First-principles data

Q: What does TM give for Ag4BaSr2 [No. 71]?
A: The mean density of states in a window of roughly ±0.2 eV centred on EF is 0.506 states/eV per atom.

Task: estimate the GGA-PBEsol result for Lu2CN2O2 [P-3m1].
Answer: calculated energy gap 3.75 eV

Q: What does GGA-PBEsol give for AuClI2Rb4 [No. 10]?
A: The average volume per atom is 42.9 Å³ per atom.

Q: What does HSE06+D3 give for C4H10N2O4 [P212121] (-1% biaxial strain in the (001) plane)?
A: The longest H–neighbour distance in the first coordination sphere is 1.093 Å.

Q: What does HSE06+D3(BJ) give for Ca2CrIO3 [No. 129]?
A: The CBM effective mass is 2.24 m_0.

Q: What does r²SCAN give for CoO8ScV3 [No. 9]?
A: The largest single-site spin moment (m_max) is 2.630 Bohr magnetons.

Task: estimate the HSE result for MgNi2O3 [Immm] (remark: not the ground state).
Answer: calculated energy gap 3.54 eV

Task: estimate the GGA-PBEsol result for Al2Hf5N3 [No. 166].
Answer: lowest zone-center optical phonon frequency (negative if imaginary) 53.19 1/cm

Q: What does GGA-PBEsol give for Pt4NiHg [P4/mmm] (on the lattice of Pt4NiZn)?
A: The mean density of states in a window of roughly ±0.2 eV centred on EF is 0.959 states/eV per atom, the near-EF spin polarization is -5.71 %, the largest single-site spin moment (m_max) is 0.589 Bohr magnetons and the orbital moment of the most magnetic element is 0.005 Bohr magnetons.

Task: estimate the GGA-PBEsol result for Ag3CoCu4 [No. 10].
Answer: lowest zone-center optical phonon frequency (negative if imaginary) 23.66 1/cm

Q: What does HSE give for S6Se2Sn3Ti [No. 166]?
A: The calculated energy gap is 1.05 eV.

Task: estimate the PET-OMat-S (machine-learned potential) result for Cd2Mg3S8Zn3 [No. 8] (at 12 GPa).
Answer: average volume per atom 19.6 Å³ per atom